First-principles data

| Compound | Space group | Case | Functional | Formation energy E_f [eV] |
|---|---|---|---|---|
| Ca2AgZn5 | P21/m | neutral Ag interstitial, 32-atom cell, from the pure elements | r2SCAN+SOC | 0.42 |